Simulation summary

According to r²SCAN molecular dynamics, the recoil ejection of H2O from the surface of reconstructed OH-terminated amorphous InGaZnO4 after addition of HCl at 5.2 per nm² (single trajectory, 1.122 eV kick to the whole H2O along the outward normal, not covalently bound, O 1.08 Å below the topmost atom, 1.16 nm² surface cell at 0 K) (remark: may be off, as the trajectory didn't conserve energy well; a learned potential made the glass) has a magnetic moment within the H2O's atomic spheres (at 16.3 fs) of 0.00 μB, a magnetic moment within the H2O's atomic spheres (at 34.3 fs) of 0.00 μB, a magnetic moment within the H2O's atomic spheres (at 55.3 fs) of 0.00 μB, a magnetic moment within the H2O's atomic spheres (at 79.3 fs) of 0.00 μB, a magnetic moment within the H2O's atomic spheres (at 106.3 fs) of 0.00 μB and a magnetic moment within the H2O's atomic spheres (at 134.8 fs) of 0.00 μB.